We ran PET-OMAD-S (machine-learned potential) on a neutral Bi interstitial in In10Sn4Bi in I4/m (30-atom cell, from the pure elements) (remark: doubtful: the cell, or its vacuum, may be too small for this result) and found that its energy of formation is -0.05 eV.